1. Si(110) covered with adsorbed H, band of the bend of GeH bonded to Ge and two Si (4 modes per cell) at the reacting site before the step H* + H* → H2(g) (at two bonded surface atoms (Ge-H and Ge-H)), computational cell 1.3 nm² in area: r²SCAN+rVV10 harmonic wavenumber (intensity-weighted mean) 581 cm-1, harmonic wavenumber with D in place of H 416 cm-1
2. cubic GaP, phosphorus-on-gallium antisite (P_Ga), charge +2, Td symmetry, local vibrational mode: the only one found about its light atoms, 3-fold degenerate: HSE06 at r²SCAN's lattice (remark: further local modes may be missing; may lie within the host's longitudinal optical band) harmonic wavenumber (64-site cell, one k-point) 437 cm-1
3. gaseous HfCl3⁺, singlet, cation of: hafnium trichloride: ωB97X-D3(BJ) harmonic wavenumber (mode 1 of 6 in ascending order) 75 cm-1, harmonic wavenumber (mode 2 of 6 in ascending order) 110 cm-1, harmonic wavenumber (mode 3 of 6 in ascending order) 110 cm-1, harmonic wavenumber (mode 4 of 6 in ascending order) 445 cm-1, harmonic wavenumber (mode 5 of 6 in ascending order) 453 cm-1, harmonic wavenumber (mode 6 of 6 in ascending order) 453 cm-1
4. (101) surface of α-cristobalite SiO2 with 4.9 Q³ silanols/nm², band of the skeletal bend at CH bonded to two C and Hf (the lower in wavenumber of 2 such; 2 modes per cell) at the reacting site before the step O-Hf(C5H5)(NMe2)2* → O-HfH(C5H5)(NMe2)* + MeN=CH2 (earlier: HfCp(NMe2)3 binds at O-H and loses NMe2 as HNMe2), computational cell 1.6 nm² in area: rev-vdW-DF2 (remark: such values missed their lab check in r2SCAN+rVV10) harmonic wavenumber (intensity-weighted mean) 608 cm-1
5. cubic diamond (C), defect pair of a hydrogen interstitial and a nitrogen substitutional (H_i–N_C), charge 0, C3v symmetry, local vibrational mode: the 2nd highest of 2, a bend or wag of H across its bonds to C and N, 2-fold degenerate: HSE06 at r²SCAN's lattice harmonic wavenumber 1454 cm-1
6. gaseous WHF2⁻, triplet, anion of: difluorohydridotungsten: ωB97X-D3(BJ) (remark: a ground state's spin is unsure) harmonic wavenumber (mode 1 of 6 in ascending order) 76 cm-1, harmonic wavenumber (mode 2 of 6 in ascending order) 133 cm-1, harmonic wavenumber (mode 3 of 6 in ascending order) 550 cm-1, harmonic wavenumber (mode 4 of 6 in ascending order) 567 cm-1, harmonic wavenumber (mode 5 of 6 in ascending order) 649 cm-1, harmonic wavenumber (mode 6 of 6 in ascending order) 1856 cm-1
7. β-Si3N4(0001) with 6.0 NH2 and 6.0 NH per nm², band of the symmetric N-H stretch of weakly hydrogen-bonded NH2 bonded to Si (9 modes per cell), 1.5 nm² cell: PBEsol (remark: such values missed their lab check in r2SCAN+rVV10) harmonic wavenumber (intensity-weighted mean) 3368 cm-1
8. HfZrO4 (Pc), Al on Zr's site next to interstitial H, polar orthorhombic phase, Hf and Zr in alternate (001) planes, charge 0, C1 symmetry, local vibrational mode: the highest of 2 found about its light atoms, mainly a stretch of O-H: r2SCAN (remark: further local modes may be missing; rough, as the stretch pulls hard on its neighbours) harmonic wavenumber 3469 cm-1, harmonic wavenumber (D in place of the defect's H) 2522 cm-1, harmonic wavenumber (¹⁸O in place of ¹⁶O at an O 0.98 Å from the defect's H) 3459 cm-1